First-principles data

compound, space group, theory, remark, mixing enthalpy with respect to P3m1 MgZn2O3 and P3m1 MgCd2O3 [meV atom⁻¹]
MgZnCdO3 (magnesium zinc cadmium oxide), "Cm, #8", DFT (LDA), doubtful: it includes the strain energy of another functional's geometry, 0.735